Task: estimate the TASK result for a P-site vacancy close to the Al2O3/InP(001) interface (In-terminated substrate) (4.9 Å into the InP from interface 2, the lower cation-terminated (001) face of InP against Al2O3, at a site bonded to 4 In) (remark: one site in one model; the same calculation in HSE06 missed its lab check).
Answer: transition level above valence band of InP (+1/-1) 0.76 eV